orthorhombic KHgI3 [Pna21] was studied in r2SCAN + SOC, where its valence-band spin splitting equals 0.00 meV, its linear-in-k valence-band spin-splitting parameter equals 0.07 eV Å, its conduction-band spin splitting Δc equals 0.00 meV and its k-linear conduction-band spin-splitting coefficient equals 0.15 eV Å.